According to revTPSS, orthorhombic BaSrMg4Cu4 (Cmmm, #65) (remark: doubtful: it includes the strain energy of another functional's geometry) has a formation energy per atom of 0.0 eV atom⁻¹.
According to CHGNet 0.3.0 (machine-learned potential), MoB3 (R-3m) (+0.8% biaxial strain in the (0001) plane) has an energy difference ΔE with respect to the unstrained lattice of 1.108 meV per atom and an average in-plane normal stress (+ tensile, − compressive) of 2.623 GPa.
At the HSE06 hybrid DFT level, cubic Ni2SnO4 (Fd-3m, #227) (remark: not the ground state) shows a volume per atom of 11 A^3/atom.
According to MACE-MPA-0 (machine-learned potential), tetragonal Al2STe2 (I41md, #109) has a volume per atom of 34 A^3/atom.